- low-density amorphous InGaZnO4 (5.24 g/cm³), In atom (bonded to 5 O; to 6 O without the defect; 3.78 Å from the defect) at an O vacancy (charge +2; the missing O was bonded to 2 In and 1 Zn; nearest metals In at 2.0 Å, In at 2.1 Å, Zn at 2.3 Å, Ga at 3.1 Å and Zn at 3.2 Å): r2SCAN meta-GGA (remark: not checked against measurements; a learned potential made the glass; includes a lasting rearrangement of the glass; without the cell's charged background, about 0.2 eV higher per unit of positive charge; with the core hole its sign may differ) initial-state In 1s binding-energy shift (relative to its element's mean in the defect-free film) 0.26 eV, initial-state In 1s binding-energy shift (relative to the same atom without the defect) 0.40 eV